First-principles data

Q: What does DFT-r2SCAN give for Cd₂ReO₄ (space group Imm2)?
A: The magnetic moment per atom is 0.00 Bohr magnetons per atom.

Task: estimate the DFT-PBE result for KNO3 (space group R3m).
Answer: magnetic moment per atom 0.00 Bohr magnetons per atom

Q: What does DFT-PBE give for GdCu₂Si₂ (space group I4/mmm)?
A: The magnetic moment per atom is 0.00 Bohr magnetons per atom.

Task: estimate the DFT-r2SCAN result for Li3Sc3Ni2Sn3 (space group I-4m2).
Answer: magnetic moment per atom 0.00 Bohr magnetons per atom

Task: estimate the DFT-HSE06 result for HeCoF₃ (space group I4/mcm).
Answer: magnetic moment per atom 0.00 Bohr magnetons per atom

Q: What does r2SCAN+U+rVV10 give for potassium nickel trichloride (space group P6₃/mmc)?
A: The magnetic moment per atom is 0.00 Bohr magnetons per atom.

Task: estimate the DFT-r2SCAN result for RhPdCd2H2 (space group P4/mmm).
Answer: magnetic moment per atom 0.00 Bohr magnetons per atom

Q: What does PBE0 give for triclinic magnesium pyroborate?
A: The magnetic moment per atom is 0.00 Bohr magnetons per atom.

Q: What does DFT-r2SCAN give for Mg₂ScRuO₆ (space group C2)?
A: The magnetic moment per atom is 0.00 Bohr magnetons per atom.

Q: What does r2SCAN+rVV10 give for Li₂Mo₂N₃S (space group P3m1)?
A: The magnetic moment per atom is 0.00 Bohr magnetons per atom.

Task: estimate the HSE06+D3 result for TlPH₄I₄ (space group I4₁/a).
Answer: magnetic moment per atom 0.00 Bohr magnetons per atom

Task: estimate the r2SCAN+U result for Li₄Co₃O₇ (space group P1).
Answer: magnetic moment per atom 0.00 Bohr magnetons per atom

Task: estimate the DFT-PBEsol result for ZrNi4Sn (space group F-43m).
Answer: magnetic moment per atom 0.00 Bohr magnetons per atom

Q: What does r2SCAN+rVV10 give for Lu₂HgTe₄ (space group Fd3̄m)?
A: The magnetic moment per atom is 0.00 Bohr magnetons per atom.

Task: estimate the r2SCAN0 result for cubic perovskite cesium magnesium chloride.
Answer: magnetic moment per atom 0.00 Bohr magnetons per atom

Task: estimate the DFT-r2SCAN result for LaNi3Be2 (space group P6/mmm).
Answer: magnetic moment per atom 0.00 Bohr magnetons per atom

Q: What does r2SCAN+rVV10 give for Rb3CrMn2P3 (space group C2/m)?
A: The magnetic moment per atom is 0.00 Bohr magnetons per atom.

Q: What does DFT-r2SCAN give for Cs₂NaSb (space group F4̄3m)?
A: The magnetic moment per atom is 0.00 Bohr magnetons per atom.

Task: estimate the DFT-PBE result for lithium thioantimonate (space group Pmn2₁).
Answer: magnetic moment per atom 0.00 Bohr magnetons per atom

Q: What does DFT-r2SCAN give for TaNiB (space group Pnma)?
A: The magnetic moment per atom is 0.00 Bohr magnetons per atom.

Task: estimate the DFT-r2SCAN result for copper gallium diselenide (space group P4̄m2).
Answer: magnetic moment per atom 0.00 Bohr magnetons per atom

Q: What does r2SCANh give for Ca2YH7 (space group I4/mmm)?
A: The magnetic moment per atom is 0.00 Bohr magnetons per atom.

Q: What does DFT-r2SCAN give for TiCrSn (space group I4mm)?
A: The magnetic moment per atom is 0.55 Bohr magnetons per atom.

Q: What does DFT-r2SCAN give for KGd₂N₂ (space group I4/mmm) (remark: the magnetic order is undecided)?
A: The magnetic moment per atom is 0.00 Bohr magnetons per atom.